Computed values

| compound | symmetry | system | functional | remark | result |
|---|---|---|---|---|---|
| GaN | P63mc | interstitial H at the perfect basal screw dislocation, Burgers vector 1/3⟨11-20⟩, line along ⟨11-20⟩, core structure: shuffle set, in the middle of a six-membered ring, one defect per 12.7 Å of line | dielectric-dependent r2SCAN hybrid on r2SCAN geometries | the same calculation in r2SCAN missed its lab check in Si | E<sub>b</sub> to the dislocation (q = +1, E<sub>b</sub> > 0 attractive) 1.69 eV |
| amorphous mixed oxide of indium, gallium and zinc in the atomic proportions 3:1:1 | - | O atom (bonded to 3 In and 1 Ga; 3.99 Å from the defect) at an O vacancy holding one H (charge +1; as H on metal; the missing O was bonded to 2 In and 1 Ga; nearest metals Ga at 1.8 Å, In at 2.1 Å, In at 2.6 Å, In at 3.2 Å and In at 3.7 Å) | r2SCAN meta-GGA | such values missed their lab check; a learned potential made the glass | ¹⁷O quadrupolar coupling constant C_Q -2.05 MHz; EFG asymmetry parameter η 0.60 |
| α-cristobalite SiO2(101) with 4.9 single silanols per nm² | - | band of the wag of SiH2 bonded to two O (mixed with the Si-O stretch of OH bonded to Si; one mode per cell) at the reacting site after the step O-SiH2I* + H2O → O-SiH2(OH)* + HI (earlier: SiH2I2 binds at O-H and loses I as HI), 1.6 nm² cell | r2SCAN+rVV10 | not checked against measurements; the product may have lower forms | surface-normal component of the infrared intensity per cell 0.1 km/mol |
| (010) 180° domain wall in orthorhombic Pca21 Zr<sub>0.875</sub>Ce<sub>0.125</sub>O<sub>2</sub> | - | tetragonal component conserved, polar layers matched across the boundary, one sample of random alloy disorder on 216 sites | HSE06 on r2SCAN+rVV10 geometries | not checked against measurements; the walls aren't all flat | domain-wall energy 178 mJ/m² |
| HCHO(ads) → HCO(ads) + H(ads) on Ru(0001) at a Cl precoverage of 5.9 nm⁻² | - | slab area 1.02 × 10⁻¹⁴ cm² per cell | r2SCAN+rVV10//rev-vdW-DF2 | not checked against measurements | reaction energy for separately adsorbed reactants and products -0.65 eV |
| monoclinic HfO<sub>2</sub> (P21/c) with compensating vacancies on 3.12% of the O sites and 12.5 cat.% Y successively filling adjacent cation planes perpendicular to the b axis of the polar phase | - | variable-cell relaxation to zero stress, Hf<sub>28</sub>Y<sub>4</sub>O<sub>62</sub> supercell | r2SCAN+rVV10 | - | mean q<sub>B</sub>(Y) 2.22 e; mean q<sub>B</sub>(Hf) 2.72 e; mean q<sub>B</sub>(O) -1.37 e |
| zinc-blende indium monophosphide | F-43m, no. 216 | In antisite on the P site (In<sub>P</sub>), charge +3, spin 1/2, about Cs symmetry, nucleus: In with 3 P at 2.49 to 2.56 Å and 1 In at 2.87 Å, 2.87 Å from the atom with the most spin, mean of 2 alike | DD-PBE0 on HSE06 geometries | this charge is never the stable one; the isotropic part lacks core polarization | ¹¹⁵In isotropic hyperfine constant 183 MHz; ¹¹⁵In anisotropic HF coupling A<sub>aniso</sub> (A∥ = A<sub>iso</sub> + 2A_aniso) 65.4 MHz |
| a-InZnO (In:Zn = 1:1) | - | In atom (bonded to 5 O; to 6 O without the defect; 2.32 Å from the defect) at an O vacancy (charge +2; the missing O was bonded to 2 In and 2 Zn; nearest metals Zn at 2.1 Å, Zn at 2.2 Å, In at 2.3 Å, In at 2.8 Å and In at 3.3 Å) | LAK on r2SCAN geometries | such values missed their lab check, which had only other elements; a learned potential made the glass | ¹¹⁵In NQCC (C_Q) 140 MHz |